{"formula": "BaCoTeO6", "sg": "P312", "xc": "DFT (r2SCAN)", "volume [Å³ per atom]": 14.4}
{"formula": "hexagonal perovskite Ba5Ta4O15", "xc": "HSE06, of the electrons alone, at long wavelengths", "birefringence": 0.103, "refractive index": 2.042}
{"formula": "Ni2In-type CaF2", "sg": "P63/mmc", "xc": "r2SCAN+rVV10", "density [g/cm³]": 3.67, "energy above competing phases [meV/atom]": 177, "cohesive energy [eV/atom]": 5.44, "observed": "CaF2 (Fm-3m): cohesive energy = 370.6 kcal/mol, or 5.357 eV per atom; CaF2 (fluorite, Fm-3m): density = 3.2 g/cm³"}
{"formula": "triclinic Mg2B2O5", "xc": "Boltzmann equation in the hybrid HSE06", "share of the lattice thermal conductivity that is tunnelling between modes at 300 K by the Boltzmann equation in HSE06 [%]": 6.05, "ratio of the best direction's lattice thermal conductivity to the worst's at 300 K by the Boltzmann equation in HSE06": 1.50, "lattice thermal conductivity in its worst direction at 300 K by the Boltzmann equation in HSE06 [W/(m K)]": 7.47, "mean width of the phonons, as a share of their frequency, at 300 K by the Boltzmann equation in HSE06 [%]": 1.49, "mean lattice thermal conductivity at 300 K by the Boltzmann equation in HSE06 [W/(m K)]": 9.45, "mean lattice thermal conductivity in HSE06 at 300 K in grains of 20 nm [W/(m K)]": 4.49}